{"formula": "Si₀.₅Ge₀.₅(100) slab with one Si-bound OH and one Ge-bound H per dimer, alternating between the two sides of the row", "case": "surface Ge atom (bonded to H, Si and Ge, and to C of the adsorbate; 1.4 Å below the adsorbate-free surface's top heavy atom) beside reacted hexafluoroacetylacetone (enol) (inserted into a surface Ge-Si bond), coverage 0.82 per nm²", "xc": "r2SCAN+rVV10", "remark": "one random arrangement of the alloy; other products may be lower", "Ge-H bond distance [angstrom]": 1.55, "Ge-Si bond distance [angstrom]": 2.41, "Ge–Ge bond length [angstrom]": 2.44, "d(Ge–C_ads) [angstrom]": 2.06}
{"formula": "germanium (100) surface in the 2×1 reconstruction with one hydrogen atom bonded to each dimer atom", "case": "surface Ge atom (bonded to H and 2 Ge, and to O of the adsorbate; level with the adsorbate-free surface's top heavy atom) beside reacted MoO2Cl2 (inserted into a surface Ge-Ge bond), coverage 0.78 per nm²", "xc": "r2SCAN+rVV10", "remark": "other products may be lower", "Ge-H bond distance [angstrom]": 1.54, "length of the shortest germanium–germanium bond [angstrom]": 2.43, "Ge-Ge bond length (max) [angstrom]": 2.44, "d(Ge–O_ads) [angstrom]": 1.84}